{"formula": "rhombohedral Cd3STe3Zn", "sg": "R3m, No. 160", "xc": "GGA-PBEsol", "elastic stiffness constant C33 [GPa]": 80.83, "elastic stiffness constant C44 [GPa]": 13.94, "Poisson's ratio (Voigt–Reuss–Hill average)": 0.344, "vL (polycrystal) [km/s]": 3.496, "transverse acoustic velocity vT in polycrystalline form [km/s]": 1.704, "Debye temperature from elastic constants [K]": 183.3}
{"formula": "tetragonal AlAu5Hf", "sg": "P4/mmm, No. 123", "xc": "GGA-PBEsol", "elastic stiffness constant C33 [GPa]": 191.2, "elastic stiffness constant C44 [GPa]": 35.03, "Poisson's ratio (Voigt–Reuss–Hill average)": 0.409, "vL (polycrystal) [km/s]": 3.446, "transverse acoustic velocity vT in polycrystalline form [km/s]": 1.354, "Debye temperature from elastic constants [K]": 174.6}
{"formula": "rhombohedral Cs2O6SnTe", "sg": "R3, No. 146", "xc": "GGA-PBEsol", "elastic stiffness constant C33 [GPa]": 9.98, "elastic stiffness constant C44 [GPa]": 22.00, "Poisson's ratio (Voigt–Reuss–Hill average)": 0.242, "vL (polycrystal) [km/s]": 3.289, "transverse acoustic velocity vT in polycrystalline form [km/s]": 1.919, "Debye temperature from elastic constants [K]": 236.8}
{"formula": "chalcopyrite BCuSe2", "xc": "GGA-PBEsol", "elastic stiffness constant C33 [GPa]": 139.7, "elastic stiffness constant C44 [GPa]": 66.14, "Poisson's ratio (Voigt–Reuss–Hill average)": 0.279, "vL (polycrystal) [km/s]": 5.424, "transverse acoustic velocity vT in polycrystalline form [km/s]": 3.005, "Debye temperature from elastic constants [K]": 390.6}
{"formula": "tetragonal AgBaGa3", "sg": "I4mm, No. 107", "xc": "GGA-PBEsol", "elastic stiffness constant C33 [GPa]": 85.88, "elastic stiffness constant C44 [GPa]": 36.65, "orientationally averaged unscreened plasma frequency [eV]": 5.430, "ab-plane unscreened plasma frequency [eV]": 5.854, "directionally averaged resistivity–mean free path product [10⁻¹⁶ Ω m²]": 13.07, "ab-plane ρ × λ [10⁻¹⁶ Ω m²]": 11.02}
{"formula": "MoW2AlN4", "sg": "P3m1", "xc": "GGA-PBEsol", "elastic stiffness constant C33 [GPa]": 615.3, "elastic stiffness constant C44 [GPa]": 46.78, "Poisson's ratio (Voigt–Reuss–Hill average)": 0.366, "vL (polycrystal) [km/s]": 6.145, "transverse acoustic velocity vT in polycrystalline form [km/s]": 2.826, "Debye temperature from elastic constants [K]": 422.5}
{"formula": "trigonal Al4In2N5P", "sg": "P3m1, No. 156", "xc": "HSE", "elastic stiffness constant C33 [GPa]": 295.6, "elastic stiffness constant C44 [GPa]": 54.49, "Poisson's ratio (Voigt–Reuss–Hill average)": 0.310, "HV (empirical estimate) [GPa]": 10.11, "vL (polycrystal) [km/s]": 7.324, "transverse acoustic velocity vT in polycrystalline form [km/s]": 3.846}
{"formula": "tetragonal GaLuTi", "sg": "P4/nmm, No. 129", "xc": "GGA-PBEsol", "elastic stiffness constant C33 [GPa]": 158.8, "elastic stiffness constant C44 [GPa]": 48.10, "orientationally averaged unscreened plasma frequency [eV]": 2.804, "ab-plane unscreened plasma frequency [eV]": 3.003, "bare c-axis plasma frequency ωp,c [eV]": 2.358, "directionally averaged resistivity–mean free path product [10⁻¹⁶ Ω m²]": 16.64}